Simulation summary

Al solute at the Σ9(114)[1-10] STGB in fcc Ir, substituting for Ir 0.5 Å from the boundary plane, one solute atom per 1.25 nm² | r2SCAN (remark: this method missed its lab check) | segregation energy from a substitutional site in bulk Ir (negative if bound): -0.36 eV